Simulation summary

tetragonal Sr$_{2}$CoPdN in P4/mmm, K-on-Sr substitution, 1 in 12 by DFT (PBEsol) → ΔE$_{sub}$ 1.91 eV